First-principles data

[DFT (PBEsol)] inverse perovskite PbCa3O: formation energy = -1.64 eV/atom